Computed values

[PBEsol on r²SCAN geometries] WSi2 in I4/mmm, Os on W's site, rich limits set by the pure elements or spontaneous vacancies, ignoring other compounds (remark: not checked against measurements; may not be converged with the cell's size): solution energy of Os under W-rich conditions, relative to bulk Os = 0.84 eV, solution energy of Os under Si-rich conditions, relative to bulk Os = -0.50 eV